Simulation summary

With DFT-PBEsol, we obtain for MgO a bulk modulus B of 149 GPa. As measured, it has a bulk modulus of 159.9 GPa.

Calculations on HfTiC2 [P4/mmm] with rev-vdW-DF2 yield a near-Fermi-level density of states (DOS, window half-width ≈ 0.2 eV) of 0.149 states/eV per atom.